First-principles data

GeH4 adsorbed on bare GaN(10-10), coverage 1.01 per nm², intact | r2SCAN+rVV10 (remark: at best metastable, as a reacted form is lower in r2SCAN+rVV10) | shortest bond length between an H atom of the adsorbate and an Ga atom of the surface 1.94 Å | largest Ge-H bond length change, adsorbed minus free molecule 0.046 Å